First-principles data

| Compound | System | Method | Remark | Electric quadrupole coupling constant C_Q of the O-17 nucleus [MHz] |
|---|---|---|---|---|
| InGaZnO4 quenched into the amorphous state at 270 K ps⁻¹ | O atom (bonded to 3 In and 1 Ga at 1.84 to 2.56 Å), sample 1, generated by quenching, no defect introduced | HSE06 on r2SCAN geometries | such values missed their lab check; a learned potential made the glass | 2.87 |